r2SCAN on r2SCAN+rVV10 geometries gives a vacuum-separated HfO₂ (011) slab containing 8 cation layers and constructed from the monoclinic structure (space group P21/c) (3 O per face in a 37 Å² surface unit cell, each replaced with 2 F) (remark: not checked against measurements) a surface energy (mean of both faces, relative to the crystal and free HF and H2O at 0 K) of -0.8 J m⁻², an energy with respect to the bulk monoclinic (P21/c) phase and isolated HF and H₂O molecules at 0 K of -239.8 meV per cation, an energy of the exchange reaction between the bare film and HF, evolving H₂O, per O replaced by 2 F (negative if exothermic) of -1.998 eV and a magnitude of the vacuum-level step across the film of 0.00 eV.